DFT results

monoclinic SnCaCu2SSe3 (Cm) by GGA-PBEsol → electron effective mass 0.11 m0
tetragonal K2SeCl4 (I4/mmm) by r²SCAN (remark: doubtful) → electron effective mass 0.82 m0
orthorhombic Sc2LiO3H (Immm) by PBEsol+U → electron effective mass 0.70 m0
tetragonal WMgO4 (I4_1/a) by MS1 → electron effective mass 1.39 m0